First-principles data

Q: What does r2SCAN+rVV10 give for the reaction MoO2Cl2 → MoO2Cl* + Cl* at a full inhibitor layer of acetylacetone (enol) (bound by Hacac → C5H7O2* + ½ H2; 2.5 per nm²), less one molecule per cell, on Ru (0001), bare (1.57 nm² of surface per supercell) (remark: not checked against measurements)?
A: The ΔE, separated reactants → adsorbed products is -3.50 eV.

Q: What does r2SCAN+rVV10 give for a C atom (bonded to H, 2 C and Ru, and to Zr of the surface) of intact adsorbed Ru(EtCp)2 on ZrO2(-111) (monoclinic, clean surface) (surface coverage 0.75 nm⁻²)?
A: The d_C-H is 1.08 Å, the bond distance R(C–C) is 1.44 Å, the d_C-Ru is 2.15 Å, the bond length between adsorbate C and surface Zr is 2.80 Å and the height above the topmost non-hydrogen atom of the adsorbate-free surface is 1.4 Å.

Task: estimate the DFT (r2SCAN) result for the H-H pair (H_{i}–H_{i}) in α-Al2O3 in R-3c (charge state +2).
Answer: Bader effective charge of an individual Al atom at a distance of 1.5 Å from the defect center 2.49 e, Bader effective charge of an individual O atom at a distance of 1.5 Å from the defect center -1.66 e, Bader effective charge of an individual O atom at a distance of 1.9 Å from the defect center -1.66 e, Bader effective charge of an individual O atom at a distance of 2.0 Å from the defect center -1.56 e, q_Bader(O) for one atom 2.1 Å from the defect center (lower of 2 distinct values at this distance) -1.67 e and Bader charge on a single O atom at 2.1 Å from the defect centre, the higher of 2 distinct values there -1.55 e

Q: What does ωB97M-V//ωB97X-D3(BJ) give for the gas-phase dissociative electron attachment e⁻ + GaH(OiPr) → GaH⁻ + OiPr (remark: not checked against measurements)?
A: The 0 K thermochemical limit for the reaction is 2.24 eV.

Task: estimate the ωB97M-V/SMD//B3LYP-D4 result for H3O⁺-mediated Ta–O bond hydrolysis in TaO(OH)2–OTaO(OH)2 (Ta2O5 cluster model) in aqueous solution (no further explicit waters, etchant at 1 mol/L, hydrolysis) (remark: this method missed its lab check; the metal has fewer neighbors than in many solids, so may react far more easily than its film; the metal may hold too few waters; with so few waters the separated reactants lie too high, so the etchant seems too reactive; ωB97M-V's barriers on metals are below measured ones; forms with a further bridge, which can be much lower, were left out).
Answer: activation free energy at 25 °C (largest rise from the reactants or any earlier minimum) 59.3 kJ/mol and base-10 logarithm of the per-bond Eyring rate in s⁻¹ at 25 °C and an etchant concentration of 1 mol L⁻¹ 2.4

Task: estimate the r2SCAN ΔSCF result for an O atom (of a hydroxyl; neighbours Zn at 2.08 Å (which has 4 O), In at 2.21 Å (6 O), In at 2.47 Å (6 O); H at 0.976 Å; 0.98 Å from the defect) at an O vacancy holding two H (charge +2; as one H on metal and a hydroxyl; the missing O was bonded to 1 In, 1 Ga and 1 Zn; nearest metals Ga at 1.6 Å, Zn at 2.0 Å, Zn at 3.0 Å, In at 3.0 Å and In at 3.6 Å) in low-density a-InGaZnO4 (ρ = 5.24 g/cm³) (remark: a learned potential made the glass; without the cell's charged background, about 0.2 eV higher per unit of positive charge).
Answer: O 1s core-level shift (CLS) from the mean O binding energy in the pristine film 1.88 eV

Q: What does PBE0-D4//rev-vdW-DF2 give for the vaporization of solid ZnCl2 according to 2 ZnCl2(s) → Zn2Cl4(g) (framework structure, space group Pna21, 4 formula units per primitive cell) (remark: the same calculation in rev-vdW-DF2 missed its lab check on differences between like compounds)?
A: The magnitude of the static lattice energy (vibrations neglected) is 206.5 kJ/mol and the enthalpy change on sublimation at 298 K is 201.6 kJ/mol.

Task: estimate the transition-state theory on optB88-vdW//r2SCAN+rVV10 result for bis(tert-butylimido)bis(dimethylamido)molybdenum adsorbed on a full inhibitor layer of acetic acid (bound by AcOH + OH* → C2H3O2* + H2O; 3.4 per nm²), less one molecule per cell, on amorphous SiO2 with 4.1 OH/nm² (at a gas pressure of 10 Pa, in a 1.45 nm² simulation cell) (remark: not checked against measurements; one patch of a glass that a learned potential made; the slab has a lower form; with estimated vibrations).
Answer: log10 θ_eq of the intact molecule at 250 °C, neglecting reactions -4.2

Task: estimate the DFT (r2SCAN) result for interstitial H at the coincidence interface of C54 TiSi2(001) with Ru(0001) (one impurity atom per 0.79 nm², supercell of 1:3 surface unit cells, 29.9° in-plane rotation, 2% and 1.4% strain applied to ruthenium, indexed with a < b < c) (remark: this method missed its lab check; an idealized interface, with no sites tried inside the Ru; the conductor would break within itself first).
Answer: Rice-Wang strengthening energy per solute atom (positive = strengthening, negative = embrittling), solute remaining on the TiSi2 surface -0.67 eV and change in Griffith work of interfacial separation due to the solute, per unit area, solute on the TiSi2 free surface after cleavage -0.14 J/m2

Q: What does ωB97X-D3(BJ) give for the gas-phase protolysis MoOCl4 + HN(CH3)2 → MoO(N(CH3)2)Cl3 + HCl?
A: The change in entropy from reactants to products at 298 K and 1 bar is -9.5 J/(mol K) and the change in zero-point energy on reaction is -12.4 kJ/mol.

Task: estimate the LAK on r2SCAN geometries result for a Ga atom (bonded to 4 O; 3.12 Å from the defect) at interstitial H (charge +1; as a hydroxyl; nearest metals Ga at 2.4 Å, In at 2.7 Å, In at 2.8 Å, Ga at 3.1 Å and Ga at 3.3 Å) in amorphous In-Ga oxide (In:Ga = 1:1) (remark: such values missed their lab check; a learned potential made the glass).
Answer: C_Q (e²qQ/h) of ⁷¹Ga 7.3 MHz

Q: What does r2SCAN-D4//ωB97X-D3(BJ) give for the gas-phase ion-pair formation e⁻ + CClBrI → CClI⁺ + Br⁻ + e⁻ (remark: not checked against measurements)?
A: The 0 K thermochemical limit for the reaction is 7.56 eV.

Task: estimate the DD-PBE0 result for O_i defect in amorphous In-Ga-Zn oxide, cation ratio In:Ga:Zn = 1:2:1 (at a site where it rests at charge 0 as a peroxide ion, with O bonded to Ga at 1.89 Å, Zn at 2.09 Å, and O bonded to Zn at 2.03 Å, In at 2.16 Å, Fermi level at the conduction band minimum, against ½O2) (remark: a learned potential made the glass; not checked against measurements, and a related check on crystals missed; a single hole may be bound too weakly; one site in one model; a lower form of another sort isn't counted).
Answer: formation energy in charge state -1 0.12 eV

Task: estimate the ωB97M-V/C-PCM//B3LYP-D4 result for the breaking of the Si-O bond in a cluster model of SiO2, Si(OH)2F-OSi(OH)3, on reaction with H3PO4 in the aqueous phase (extra explicit waters: 3, etchant: 1 M, mechanism: associative) (remark: this method missed its lab check).
Answer: activation free energy at 25 °C (largest rise from the reactants or any earlier minimum) 51.2 kJ/mol and base-10 logarithm of the per-bond Eyring rate in s⁻¹ at 25 °C and an etchant concentration of 1 mol L⁻¹ 3.8

Task: estimate the B2GP-PLYP-D3(BJ)//ωB97X-D3(BJ) result for the electron-impact fragmentation of CFClBrI gas into the cation CClBrI⁺ and the atomic anion F⁻ (remark: not checked against measurements).
Answer: 0 K thermochemical limit for the reaction 8.59 eV

Q: What does detailed balance with unit sticking on rev-vdW-DF2 give for NH3 adsorbed on the Mo (321) facet (remark: this method missed its lab check on binding energies)?
A: The log10 of the thermal desorption rate constant k_des in s⁻¹ at 200 °C is 3.4, the log10 of the thermal desorption rate constant k_des in s⁻¹ at 300 °C is 5.4 and the log10 of the thermal desorption rate constant k_des in s⁻¹ at 400 °C is 6.7.

Task: estimate the HSE06-D3(BJ)//r2SCAN+rVV10 result for an inhibitor layer of aniline (bound by aniline + OH* → C6H6N* + H2O) on hydroxylated wurtzite ZnO(0001), with 5.6 bridging OH per nm² (1.44 nm² cell) (remark: r2SCAN+rVV10 missed its lab check on layers' densities and losses; the full layer is unfavourable at 200 °C and 100 Pa).
Answer: reaction energy per added molecule from 4.2 to 4.9 per nm² 0.33 eV and reaction energy per added molecule from 4.9 to 5.5 per nm² 1.33 eV

Task: estimate the PBE0-D3(BJ)//ωB97X-D3(BJ) result for the gas-phase reaction WF6 + Si(CH3)(OSiH3)3 → W(CH3)F5 + SiF(OSiH3)3 (second reactant: a molecular model of a methyl; surface modeled: a low-k organosilicate) (remark: not checked against measurements).
Answer: enthalpy change from reactants to products at 298 K 28.9 kJ/mol

Q: What does hybrid DFT (HSE06) give for S-decorated O vacancy near the interface of amorphous Al2O3 on amorphous InGaZnO4 (0.6 Å deep in a-Al2O3, measured from interface 1) (remark: one site in one model; includes a wider rearrangement of the stack; this method missed its lab check)?
A: The (+2/0) charge transition level above the VBM of amorphous InGaZnO4 is 2.09 eV.

Task: estimate the hybrid DFT (HSE06) result for interstitial Cl in C in Fd-3m (remark: a lower state may be missing; the host's gap may be too narrow; this method missed its lab check).
Answer: charge-state transition level (0/+) referenced to the VBM 1.93 eV, charge-state transition level (0/+) under the CBM 3.37 eV, charge-state transition level (-/0) referenced to the VBM 3.03 eV and charge-state transition level (-/0) under the CBM 2.27 eV

Task: estimate the PBE0-D3(BJ)/SMD//B3LYP-D4 result for the aqueous cleavage of the Hf-O bond of Hf(OH)3-OAl(OH)2(H2O) (a cluster model of doped or mixed HfO2) by HF2⁻ (1 M etchant, 3 more waters treated explicitly, bond from the metal to the incoming group forms first) (remark: this method missed its lab check; the change with temperature is unreliable; the metal has fewer neighbors than in many solids, so may react far more easily than its film; the metal may hold too few waters; ωB97M-V's barriers on metals are below measured ones; forms with a further bridge, which can be much lower, were left out).
Answer: base-10 logarithm of the per-bond Eyring rate in s⁻¹ at 80 °C and an etchant concentration of 1 mol L⁻¹ 5.4

Task: estimate the RPBE result for C1 Si1 in P6_3mc (4H, uniaxial tensile stress along [2-1-13]).
Answer: true stress σ at a tensile strain of 15% 44.5 GPa, true stress σ at a tensile strain of 16.1% 44.7 GPa, true stress σ at a tensile strain of 17.5% 44.3 GPa and true stress σ at a tensile strain of 20% 40.3 GPa

Task: estimate the DFT (r2SCAN) result for lithium tantalum oxide (LiTaO3) in R3c (LiNbO3 structure, strained along the (11-20) normal, in-plane lattice vectors fixed) (remark: not checked against measurements).
Answer: uniaxial-strain ideal strength σ_ideal at the first Cauchy stress maximum 12.9 GPa, ε_eng at peak tensile stress 8.1 % and ideal-strength-to-longitudinal-modulus ratio (σ_ideal/M) 0.052

Task: estimate the LAK on r2SCAN geometries result for Ia-3 In2O3 with 9.5×10²⁰ Sc atoms/cm³ occupying 3.12% of the In positions (ordered array of neutral impurities, 6 nearest-neighbor O, pure host's r2SCAN lattice, local symmetry 2, spin-orbit coupling neglected) (remark: not checked against measurements; another form is close in energy, and other methods may prefer it).
Answer: zone-folding-corrected conduction-band group velocity relative to the undoped band's, at the Fermi level that one electron per dopant would give 0.98, conduction-band unfolding weight at the nominal Fermi energy for one electron per impurity 98 %, scandium admixture in the conduction band at the level reached if each dopant gave one electron 0.5 % and fraction of the conduction band on the replaced host atom prior to doping, at the filling level for one electron per dopant 1.7 %